Simulation summary

Formula & System & Functional & Remark & Result \\
\hline
gallium phosphide (GaP) & O-for-P substitution complexed with a Te-for-P substitution, charge +1, spin 1/2, about C1 symmetry, nucleus: O with 3 Ga at 1.95 to 2.02 Å, part of the defect, 2.93 Å from the atom with the most spin & DD-PBE0 on HSE06 geometries & this charge is never the stable one & isotropic ¹⁷O hyperfine coupling a -188 MHz; axial ¹⁷O hyperfine coupling b (A∥ = a + 2b) -6.31 MHz; quadrupole coupling eQVzz/h of ¹⁷O 6.42 MHz; net spin on the atom (in its Voronoi cell) 0.097 electrons \\
amorphous oxide with a metal composition of In:Ga:Zn = 3:1:1 & O atom (bonded to 2 In, 1 Ga and 1 Zn; 3.22 Å from the defect) at an O vacancy holding two H (charge +2; as one H on metal and a hydroxyl; the missing O was bonded to 3 In and 1 Zn; nearest metals In at 2.1 Å, In at 2.2 Å, Zn at 2.7 Å, In at 2.7 Å and Zn at 2.9 Å) & r²SCAN & not checked against measurements; a learned potential made the glass; without the cell's charged background, about 0.2 eV higher per unit of positive charge; with the core hole its sign may differ & initial-state O 1s binding-energy shift (relative to its element's mean in the defect-free film) 0.18 eV; initial-state O 1s binding-energy shift (relative to the same atom without the defect) -0.04 eV \\